Computed values

Compound & Space group & System & Functional & Remark & Specific surface energy [J/m^2] \\
\hline
Al3CaC2N(20-21) surface & P63/mmc, no. 194 & - & r²SCAN & may be polar & 1.63 \\
SmRu2Si2 & P21/m & (001) surface, another cut & r²SCAN & - & 1.78 \\
Zn24S23(010) surface & Pm, no. 6 & - & r²SCAN & - & 0.50 \\
As2S9(10-17) surface & R32, no. 155 & - & r²SCAN+rVV10 & perhaps lowered by a distortion & 0.13 \\
KGd2Ru8Si4As4 & P4/mmm & (001) surface & r²SCAN & - & 0.18 \\
Al5Ag3S9(101) surface & Cc, no. 9 & - & r²SCAN+rVV10 & - & 0.70 \\
Al3Zn3Sr4Si17(01-12) surface & R3c, no. 161 & - & r²SCAN & - & 0.87 \\
YAg8Al4 & I4/mmm & (310) surface & r²SCAN & - & 1.23 \\
In31TiP32(100) surface & P-43m, no. 215 & - & r²SCAN+rVV10 & may be polar & 1.29 \\
LiSi2BO6 & I-42d & (102) surface & r²SCAN & may be polar & 1.23 \\
Pt3MgO6(021) surface & Cmmm, no. 65 & - & r²SCAN & - & 1.36 \\
Ta2O5(201) surface & Pnma, no. 62 & - & r²SCAN & - & 0.77 \\